Q: What does DFT-HSE06 give for a neutral Hf-on-Pd antisite in Hf2PdNi3Al2 (P3m1) (32-atom cell)?
A: The N(E) within ~0.4 eV of EF is 0.368 states/eV per atom.